Computed values

Crystal & Symmetry & Case & Theory & Remark & VBM depth below vacuum [eV] & experiment \\
\hline
CdGeSe$_{2}$ & R3m, #160 & atomically thin sheet, number of layers: 1 & DFT-r2SCAN & doubtful & 6.12 & - \\
1T-SnSSe & - & atomically thin sheet, 3-layer-thick film & HSE06@PBE & doubtful & 6.10 & - \\
YIn$_{2}$Cu$_{3}$O$_{6}$ & C2/m, #12 & (0 1 0) facet, 15.2 Å thick film & DFT-PBEsol & - & 4.60 & - \\
MgZn3O4 & Cm & (010) surface, 8.1 Å film & PBE+D3 & - & 5.86 & - \\
chlorargyrite (AgCl) & - & (0 0 1) facet, 5.5 Å thick film & DFT (LDA) & - & 6.06 & AgCl (Fm-3m): ionisation energy 7.55 eV (UPS) \\
Al$_{6}$C$_{3}$SeS$_{2}$ & - & slab cut parallel to the (10$\bar{1}$0) plane, t$_{film}$ ≈ 10 Å, surface ∥ parent {11-20}_hex, In replacing the outermost Al & DFT-PBEsol & - & 4.57 & - \\
In2AlSb3 & P3m1 & (11-20) surface, 9.1 Å film & LAK & - & 4.85 & - \\
α-quartz GeO$_{2}$ & - & (0001) facet, 9.6 Å thick film & DFT (LDA) & - & 8.58 & - \\
alpha-Ga$_{2}$O$_{3}$ & - & (0001) facet, 6.7 Å thick film & HSE06@PBE & - & 8.50 & - \\
Li$_{4}$CdP$_{2}$ & R$\bar{3}$m, #166 & (11$\bar{2}$0) facet, 4.4 Å thick film & DFT-PBE & - & 3.80 & - \\
Ga$_{3}$PAs$_{2}$ & Imm2, #44 & (0 1 0) facet, 6.0 Å thick film & DFT-PBE & - & 5.18 & - \\
t-HfO$_{2}$ & - & (1 0 0) facet, 5.3 Å thick film & HSE06@PBE & - & 5.64 & - \\
ZnSe & - & (1 1 0) facet, 11.9 Å thick film & HSE06@PBE & - & 6.34 & ionisation energy 6.82 eV ((110) face, photothreshold) \\
ordered Sn$_{0.5}$Si$_{0.5}$O$_{2}$ & P2$_{1}$/c, #14 & (0 1 0) facet, 4.6 Å thick film & RPBE+D3 & - & 7.73 & - \\
2H-SnS$_{2}$ & P$\bar{3}$m1, #164 & atomically thin sheet, 2-layer-thick film & RPBE+D3(BJ) & - & 6.96 & SnS2 (P-3m1): ionisation energy 6.44 eV (single crystal, 300 K, slight surface contamination, possible band bending, XPS) \\
Na$_{3}$Cl$_{2}$Br & P$\bar{6}$m2, #187 & (11$\bar{2}$0) facet, 6.0 Å thick film & PBE+D3(BJ) & - & 6.23 & - \\
ordered PbS$_{0.5}$Te$_{0.5}$ & P3m1, #156 & (11$\bar{2}$0) facet, 4.3 Å thick film & DFT-PBEsol & - & 4.79 & - \\
WSSe & - & atomically thin sheet & DFT-PBEsol & doubtful & 5.82 & - \\
Ga$_{3}$Te$_{2}$Se & Cm, #8 & atomically thin sheet, number of layers: 1 & DFT (LDA) & doubtful & 5.33 & - \\
InN & - & (10$\bar{1}$0) facet, 15.5 Å thick film & PBE+D3 & - & 5.15 & - \\
RbCd$_{4}$As$_{3}$ & R$\bar{3}$m, #166 & (11$\bar{2}$0) facet, 4.5 Å thick film & DFT-r2SCAN & - & 4.18 & - \\
CdHgZnTe$_{3}$ & Imm2, #44 & (0 1 0) facet, 9.2 Å thick film & HSE06@PBE & - & 5.56 & - \\
HfSe2 & - & sheet & revPBE & - & 5.38 & - \\
KYF$_{4}$ & - & slab cut parallel to the (11$\bar{2}$0) plane, ~8 Å thick, indexed on the ordered crystal's axes & DFT-r2SCAN & - & 7.99 & - \\
CuPt-ordered In$_{0.5}$Ga$_{0.5}$Sb & - & (11$\bar{2}$0) facet, 4.5 Å thick film & DFT-PBE & - & 4.83 & - \\
Cd$_{5}$HgSe$_{3}$Te$_{3}$ & Cm, #8 & (0 1 0) facet, 13.4 Å thick film & DFT-PBEsol & - & 5.32 & - \\
Sr$_{3}$P$_{4}$ & Fdd2, #43 & (0 1 0) facet, 12.9 Å thick film & DFT-r2SCAN & - & 3.33 & - \\
InI & Cmcm & (010) surface, 12.5 Å film & r²SCAN+rVV10+SOC & - & 4.64 & - \\
Ge4S3Se5 & C2 & (100) surface, 15.3 Å film & HSE06@PBE & - & 6.36 & - \\
PbHgS$_{2}$ & R3m, #160 & (11$\bar{2}$0) facet, 4.1 Å thick film & DFT-PBEsol & - & 5.24 & - \\
AlGa$_{2}$As$_{3}$ & P3m1, #156 & (11$\bar{2}$0) facet, 6.0 Å thick film & DFT-PBEsol & - & 5.15 & - \\
wurtzite ZnO & P63mc & (11-20) surface, 9.9 Å film & DFT-PBE & - & 6.11 & ZnO (P63mc): ionisation energy 7.7 eV (hole-blocking layer, quoted as HOMO level) \\